gas-phase reaction Mo(C2Me2)(CO)5 → Mo(CO)5 + butyne, C2Me2: 2-butyne, butyne: 2-butyne
functional: ωB97M(2)//PBE0-D3(BJ)
remark: this method missed its lab check
bond dissociation enthalpy at 298 K: 118.5 kJ mol⁻¹

the reaction TiI2* + H* → TiI* + HI* on Si-terminated TiSi(210) (axes b < c < a)
functional: harmonic transition-state theory on optB88-vdW//rev-vdW-DF2
remark: the same calculation in rev-vdW-DF2 missed its lab check on barriers; no saddle, and the path may rise further
log10 k<sub>fwd</sub> (s⁻¹ per site, unit coverages) at 200 °C: -10.1
log10 k<sub>fwd</sub> (s⁻¹ per site, unit coverages) at 300 °C: -5.9
log10 k<sub>fwd</sub> (s⁻¹ per site, unit coverages) at 400 °C: -2.9
log10 of the site-normalized backward rate constant in s⁻¹ at unit coverages, 300 °C: 11.7

w-AlN with a 180° domain wall on (21-30), IDB* structure, kink-kink separation 2.5 cells, kink-mediated wall motion using the existing kinks, ε<sub>biax</sub> = -4% (⊥ polar axis)
functional: DFT (r2SCAN)
remark: not checked against measurements
wall energy: 330.6 mJ/m²
energy barrier for domain-wall motion by one step, per unit area: 303.5 mJ/m²
ΔP between the adjacent domains: 309.0 μC/cm2

H-covered Si(001)-2×1, reaction H* + H* → H2(g) (recombinative desorption) at facing atoms of two dimer rows (Si-H and Ge-H), 2.36 nm² cell
functional: transition-state theory on r²SCAN+rVV10
remark: this method missed its lab check on barriers; the path was followed in a higher electronic state
common logarithm of the reaction rate constant over the barrier (s⁻¹) at T = 400 °C: -3.5
common logarithm of the reaction rate constant over the barrier (s⁻¹) at T = 600 °C: 0.4
common logarithm of the reaction rate constant over the barrier (s⁻¹) at T = 800 °C: 2.8
common logarithm of the reaction rate constant over the barrier (s⁻¹) at T = 1000 °C: 4.4

monoclinic As<sub>2</sub>Se<sub>3</sub> (P2<sub>1</sub>/c), copper substitutional on arsenic, occupying the 4e lattice site, which has 3 selenium nearest neighbours at 2.43 Å on average, grown to best favour this defect, with copper and arsenic chemical potentials of -0.31 eV and -0.24 eV measured from their elemental values
functional: r²SCAN+rVV10 with HSE06 band edges
remark: the defect may not keep this charge in a larger cell; an unsure finite-size correction; not checked against measurements
defect formation energy ΔH<sub>D</sub>,q (q = -4, E<sub>F</sub> = E<sub>V</sub>): 8.37 eV

amorphous oxide of In and Ga in the atomic ratio 2:1, Ga atom (bonded to 4 O; 3.22 Å from the defect) at an O vacancy holding one H (charge +1; as H on metal; the missing O was bonded to 1 In and 2 Ga; nearest metals Ga at 2.1 Å, Ga at 2.5 Å, In at 3.1 Å, Ga at 3.2 Å and Ga at 3.6 Å)
functional: HSE06 on r²SCAN geometries
remark: such values missed their lab check; a learned potential made the glass; the sign means little, as η is near 1
⁷¹Ga QCC (C_Q): 15.5 MHz

NH<sub>2</sub>/NH-terminated β-Si<sub>3</sub>N<sub>4</sub>(0001) (6.0 NH<sub>2</sub> nm⁻², 6.0 NH nm⁻²), band of the N-H stretch of hydrogen-bonded NH bonded to Hf and Si (one mode per cell) at the reacting site after the step N-H* + HfCp(NMe2)3 → N-Hf(C5H5)(NMe2)2* + HNMe2, cell covering 1.5 square nanometres
functional: rev-vdW-DF2
remark: the product may have lower forms
average length of the stretching bonds: 1.036 Å

beta-Ga2O3 (C2/m), Pt on Ga's site, in its lowest form at each charge
functional: DD-r²SCAN
remark: not checked against measurements
lowest principal value of the elastic dipole tensor for q = +1, E<sub>F</sub> = E<sub>VBM</sub> (positive = expansive): 2.0 eV
middle of the three eigenvalues of the elastic dipole P, charge state q = +1, Fermi level pinned at the VBM, P > 0 for expansion: 4.2 eV
P<sub>1</sub> in the +1 charge state for E<sub>F</sub> = E<sub>v</sub> (elastic dipole principal values ordered P<sub>1</sub> ≥ P<sub>2</sub> ≥ P<sub>3</sub>, positive for dilatation of the crystal): 4.5 eV

M-phase (P21/c) ZrO<sub>2</sub> (001) film with 6 layers of metal ions and vacuum on both sides, each surface carrying 1 added HCl per 27 Å²
functional: r²SCAN+rVV10
remark: not checked against measurements
surface stress component parallel to the 5.13 Å lattice vector (positive = tensile): 0.91 N/m
tension-positive surface stress at right angles to the cell's 5.13 Å side: -1.83 N/m
unsigned shear surface stress along the cell's 5.13 Å side: 1.65 N/m

SnO2 (P42/mnm) with Mo on 6.25% of the Sn sites (1.7×10²¹ cm⁻³), periodic array of neutral dopants, at the undoped r2SCAN lattice, no spin-orbit coupling
functional: TASK on r²SCAN geometries
remark: not checked against measurements
calculated mean energy of the second-lowest majority-spin Mo d level in the gap (above the valence band edge): 2.47 eV
calculated bottom of the second-lowest majority-spin Mo d level in the gap (above the valence band edge): 2.44 eV
calculated top of the second-lowest majority-spin Mo d level in the gap (above the valence band edge): 2.52 eV
filling of the second-lowest majority-spin Mo d level in the gap: 100 %
share on Mo of the second-lowest majority-spin Mo d level in the gap: 72 %

a-InGaZnO (In:Ga:Zn = 1:3:2), O atom (neighbours Ga at 1.86 Å (which has 4 O), Ga at 2.14 Å (5 O), In at 2.25 Å (4 O), In at 2.52 Å (4 O); 2.91 Å from the defect) at an O vacancy (charge +1; the missing O was bonded to 2 In, 1 Ga and 1 Zn; nearest metals In at 2.0 Å, In at 2.0 Å, Ga at 2.2 Å, Zn at 2.5 Å and Zn at 3.6 Å)
functional: DFT (r2SCAN)
remark: not checked against measurements; a learned potential made the glass; this form is never the stable one in HSE06
one-third of the trace of the ¹⁷O hyperfine tensor: -153 MHz
smallest-magnitude principal component of the oxygen-17 hyperfine interaction: -140 MHz
intermediate-magnitude principal component of the oxygen-17 hyperfine interaction: -141 MHz
principal value of A(¹⁷O) with the largest magnitude: -178 MHz

low quartz (SiO<sub>2</sub>), lithium at an interstitial site complexed with a carbon substitutional on silicon, charge +1, atom: Li with 4 O at 1.95 to 2.03 Å and 1 C at 2.50 Å, part of the defect
functional: PBEsol ΔSCF on r²SCAN geometries
remark: such values missed their lab check, which had only other elements
Li 1s core-level binding energy shift relative to interstitial Li in charge state +1: 0.05 eV

the reaction Mo(C6H6)(CO)3(g) + 3/2 O2(g) → Mo(s) + C6H6(g) + 3 CO2(g)
functional: RPBE//rev-vdW-DF2
remark: this method missed its lab check, putting depositions too far uphill
electronic energy change of the reaction, ΔE: -7.30 eV
ΔG<sub>rxn</sub> (200 °C, each gas at 1 bar): -8.02 eV
ΔG<sub>rxn</sub> (300 °C, each gas at 1 bar): -8.17 eV
ΔG<sub>rxn</sub> (400 °C, each gas at 1 bar): -8.33 eV

monoclinic HfO<sub>2</sub>, hydrogen at an interstitial site complexed with hydrogen at an interstitial site, total spin moment of 0 μB in the +2 charge state and 1 μB in the +1 charge state
functional: HISS
remark: one charge is never the lowest (negative U); the pair isn't bound at some charges; the host also self-traps holes; such values missed their lab check
photoluminescence linewidth at 0 K for recombination of a valence-band hole with the defect in charge state +1: 0.56 eV

isolated neutral Mg–Ir atom pair, lowest-energy state found, with respect to the isolated atoms
functional: scalar-relativistic MP2
remark: not checked against measurements; lacks spin-orbit coupling, which matters here
interaction energy at a separation of 1.5 Å: 11.51 eV
interaction energy at a separation of 1.6 Å: 7.162 eV
interaction energy at a separation of 2 Å: 0.273 eV
interaction energy at a separation of 2.2 Å: -0.982 eV

BaGa<sub>4</sub> (I4/mmm), r2SCAN lattice parameters and atomic positions
functional: LAK
ρ₀λ product along a (constant mean free path approximation): 17.8 ×10⁻¹⁶ Ω m²
ρ₀λ product along c (constant mean free path approximation): 33.5 ×10⁻¹⁶ Ω m²
resistivity times electron mean free path (same λ for all states, from the directional mean of the conductivity): 21.1 ×10⁻¹⁶ Ω m²

NiAl (Pm-3m), In on Ni's site
functional: PBEsol + defect scattering theory
remark: not checked against measurements; may not be converged with the cell's size
Δρ<sub>0</sub>/c in the dilute limit: 1.96 μΩ cm per at.%

ordinary Si–Si bond in the vicinity of the Si(001)/SiO<sub>2</sub> interface, 0.2 Å into the amorphous SiO2 from interface 2, total charge 0, reaction: Si-Si + HF → Si-F + H-Si
functional: HISS
remark: one path at one site in one model; not checked against measurements
E<sub>IS</sub> relative to neutral site + HF(g): 1.19 eV
final-state energy, E<sub>FS</sub>, with the bare neutral site and HF in the gas phase as the energy zero: -0.05 eV

splitting of a free CoF(NH<sub>2</sub>) molecule into neutral Co(NH<sub>2</sub>) and F fragments
functional: CCSD(T)//ωB97X-D3(BJ)
remark: not checked against measurements
bond dissociation energy at 0 K: 5.57 eV

a-InGaZnO (In:Ga:Zn = 4:1:1), O atom (bonded to 3 In and 1 Ga; 2.57 Å from the defect) at interstitial H (charge +1; as a hydroxyl; nearest metals Zn at 2.3 Å, In at 2.6 Å, Ga at 2.7 Å, In at 2.7 Å and In at 2.9 Å)
functional: HSE06 on r²SCAN geometries
remark: such values missed their lab check; a learned potential made the glass; includes a lasting rearrangement of the glass
¹⁷O quadrupole coupling C_Q (eQV_zz/h): -2.13 MHz

unpassivated GaN(10-10) surface, etch step *NH2 + *NH → *N + NH3(g) (NH3 forming from NH2 and a neighbouring NH; once the site has reacted with 3 HF), computational cell spanning 0.99 nm² in the surface plane
functional: HSE06-D3(BJ)//r²SCAN+rVV10
remark: not checked against measurements; a better way to the gas may need less
energy required to desorb the volatile reaction product: 1.93 eV

amorphous HfAl<sub>2</sub>O<sub>5</sub> network, reaction Hf-O + HF → Hf-F + H-O of one molecule with one Hf-O bond, at one 2.07 Å bond picked for a low product, with the attacked Hf bonded to 7 O, and the leaving O to 2 Al and 1 Hf at angles of 103° and 104° to the bond, in the product
functional: r²SCAN+rVV10
remark: a learned potential made the glass; other bonds change too; the molecule splits at another bond first; the attacked bond doesn't fully break
net atomic charge on the attacked Hf (Bader): 2.67 e
Bader charge on the leaving O atom: -1.44 e
QTAIM charge of the molecule's F atom: -0.74 e
atoms-in-molecules (AIM) net charge of the transferred hydrogen: 0.66 e

amorphous In-Ga-Zn oxide (In:Ga:Zn = 3:1:1), Ga atom (bonded to 4 O; 3.24 Å from the defect) at interstitial H (charge +1; as a hydroxyl; nearest metals In at 2.6 Å, In at 2.6 Å, In at 3.0 Å, Ga at 3.2 Å and In at 3.8 Å)
functional: HSE06 on r²SCAN geometries
remark: such values missed their lab check; a learned potential made the glass
⁷¹Ga QCC (C_Q): 12.3 MHz

fluorinated α-Al<sub>2</sub>O<sub>3</sub> (0001) surface with an F coverage of 10.2 nm⁻², reaction Al* + 3 F* + 2 SiBr4(g) → Al vacancy + AlFBr2(g) + 2 SiFBr3(g) at a top Al atom (originally bonded to 3 F and 3 O), with surface reconstruction, 1.37 nm² surface cell
functional: HSE06-D3(BJ)//r²SCAN+rVV10
remark: r2SCAN+rVV10 missed its lab check on which materials etch; the starting site has a lower form; the surface has many rebuilt forms, and lower ones may exist
energy change of the overall reaction per etched atom: 4.00 eV